First-principles data

crystal & system & functional & remark & C_Q(¹⁷O) [MHz] & ηQ \\
\hline
am-InGaZnO4 & O atom (bonded to 3 In and 1 Zn; to 2 In and 1 Zn without the defect; 3.29 Å from the defect) at an O vacancy holding one H (charge -1; as H on metal; the missing O was bonded to 2 In and 1 Zn; nearest metals In at 1.9 Å, Zn at 2.2 Å, In at 2.2 Å, Ga at 3.3 Å and Ga at 3.6 Å) & DFT (r2SCAN) & such values missed their lab check; a learned potential made the glass; it may ionize in a larger cell; metals trap two of the electrons, and in HSE06 such forms are almost never as stable as charge +1; includes a lasting rearrangement of the glass & 1.91 & 0.54 \\